DFT results

a (V_S + 2F) defect near the interface of amorphous HfO₂ with a WS₂ monolayer (1.5 Å inside the WS₂ monolayer, measured from interface 1) was studied in HISS (remark: one site in one model; includes a wider rearrangement of the stack; the same calculation in HSE06 missed its lab check), where its E(0/-1) − E_v, 1L-WS₂ equals 1.35 eV and its E(-1/-2) − E_v, 1L-WS₂ equals 2.11 eV.